Calculated properties

| compound | symmetry | system | method | remark | result |
|---|---|---|---|---|---|
| BaSrZr2O6 | No. 44 | -2% uniaxial strain along [100] | DFT (r2SCAN) | - | effective mass of electrons 0.66 m_e |
| CaH2 | Fm-3m | +0.5% biaxial strain in the (001) plane | DFT (LDA) | - | strain energy per atom 0.136 meV/atom; average in-plane stress (σ_xx + σ_yy)/2 (tensile > 0) 0.566 GPa |
| La6As2P3Te | No. 12 | - | DFT (PBEsol) | - | unit-cell parameter a 18.77 Å; b 4.294 Å; lattice parameter c 8.641 Å; ρ 5.903 g/cm3; average distance from each atom to its closest neighbor 2.994 Å; interaxial angle β in the conventional cell 103.5 deg |
| Cu4P6N12O | I-43m | - | PBEsol+DMFT | - | largest lasting magnetic moment of any d shell in the paramagnetic regime 0.926 μ_B; largest equal-time local magnetic moment of any d shell 0.970 μ_B |
| GaBN2 | No. 156 | - | MVS | - | harmonic mean of the directional hole effective masses 0.698 m_e |
| KNaMnCl6 | No. 149 | - | SCAN+rVV10 | doubtful: it includes the strain energy of another functional's geometry | formation enthalpy -1.64 eV/atom |
| PtPdFe3 | I4mm | - | PBEsol+DMFT | - | largest lasting magnetic moment of any d shell in the paramagnetic regime 2.442 μ_B; largest equal-time local magnetic moment of any d shell 2.712 μ_B |
| ScAlO3 perovskite | - | - | DFT (PBEsol) | - | onset of the high-absorption region (α ≥ 10/μm) 5.196 eV; reflectivity at 589 nm 13.87 %; index of refraction at 589 nm 2.187; imaginary refractive index (589 nm) 0.000; index of refraction at 193 nm 2.629; imaginary refractive index (193 nm) 1.315 |
| C12H10Cl2HgN2O4 | No. 2 | -4.5% biaxial strain in the (001) plane, other dimensions held | PET-OMat-S+D3(BJ) (machine-learned potential) | - | strain energy per atom 5.012 meV/atom; average in-plane stress (σ_xx + σ_yy)/2 (tensile > 0) -1.839 GPa |
| Ir4Sb4TeS3 | No. 146 | on the lattice of Ir4Bi4TeS3 | revPBE0 | - | onset of the high-absorption region (α ≥ 10/μm) 2.807 eV; reflectivity at 589 nm 35.88 %; index of refraction at 589 nm 3.988; imaginary refractive index (589 nm) 0.000; index of refraction at 193 nm 2.210; imaginary refractive index (193 nm) 2.835 |
| LuTaO4 | No. 88 | - | DFT (PBEsol) | - | formation enthalpy -3.30 eV/atom |
| Cr2Fe2PtNi3 | No. 107 | - | DFT (LDA) | doubtful: it includes the strain energy of another functional's geometry | formation enthalpy -0.03 eV/atom |
| CuNb13O33 | No. 12 | +4.5% biaxial strain in the (100) plane | PET-MAD-S 1.6 (machine-learned potential) | - | strain energy per atom 42.41 meV/atom; average in-plane stress (σ_xx + σ_yy)/2 (tensile > 0) 9.747 GPa |
| InAl3PSb3 | Pmm2 | - | DFT (PBEsol) | - | polycrystalline shear modulus in the Voigt-Reuss-Hill approximation 28.55 GPa; VRH Young's modulus 73.35 GPa; polycrystalline Poisson's ratio ν (Hill average) 0.285; estimated Vickers hardness (empirical correlation) 4.310 GPa; longitudinal sound velocity v_l (polycrystalline) 4.649 km s⁻¹ |
| Ti2Pt2InSb | No. 122 | - | DFT (PBEsol) | - | volume 19.4 Å3/atom |
| Cu2SiSe2S | No. 36 | - | DFT (r2SCAN) | - | harmonic mean of the directional hole effective masses 0.676 m_e |
| ordered W0.75Mo0.25O3 | No. 107 | - | WC | - | volume 13.9 Å3/atom |
| BaCaScNbO6 | No. 146 | - | DFT (r2SCAN) | - | ρ 5.114 g/cm3; average distance from each atom to its closest neighbor 2.114 Å; unit-cell parameter a 5.700 Å; lattice parameter c 14.24 Å; average nearest-neighbor distance at the 12-coordinate Ca site 2.887 Å |
| AlBN2 | No. 156 | - | DFT (PBEsol) | - | ε_s 10.3 |
| Mo2WCo3AlGe2 | No. 6 | - | optPBE-vdW | - | mean density of states in a window of roughly ±0.2 eV centred on E_F 1.035 states/eV per atom |
| Sc2TaCo | Imm2 | +2% biaxial strain in the (010) plane, other dimensions held | hybrid DFT (HSE06) | - | mean density of states in a window of roughly ±0.2 eV centred on E_F 0.457 states/eV per atom; average v_F 4.464 10⁵ m/s; strain energy per atom 12.59 meV/atom; average in-plane stress (σ_xx + σ_yy)/2 (tensile > 0) 5.307 GPa |
| Cs2RhCl2Br4 | No. 139 | - | v2-sregTM | - | mean density of states in a window of roughly ±0.2 eV centred on E_F 0.870 states/eV per atom; near-E_F spin polarization -68.98 %; highest spin magnetic moment among all atomic sites 0.456 μ_B |
| AgTmSe2 | R-3m | - | DFT (LDA) | - | total magnetic moment per atom 0.42 μB per atom |
| NiCu6 | No. 12 | -1.5% uniaxial strain along [010] | SevenNet-l3i5 (machine-learned potential) | - | strain energy per atom 1.070 meV/atom; axial stress under uniaxial loading (tensile positive) -2.012 GPa |